[r2SCAN] InGaZnO4 with an amorphous structure, Zn atom (bonded to 3 O; to 4 O without the defect; 2.71 Å from the defect) at interstitial H (charge -1; as a hydroxyl; nearest metals Ga at 2.5 Å, Ga at 2.7 Å, In at 2.7 Å, Zn at 2.7 Å and Ga at 2.8 Å) (remark: such values missed their lab check; a learned potential made the glass; it may ionize in a larger cell; metals trap two of the electrons, and in HSE06 such forms are almost never as stable as charge +1; includes a lasting rearrangement of the glass): ⁶⁷Zn quadrupole coupling constant (C_Q) = 51.8 MHz, EFG asymmetry parameter η = 0.23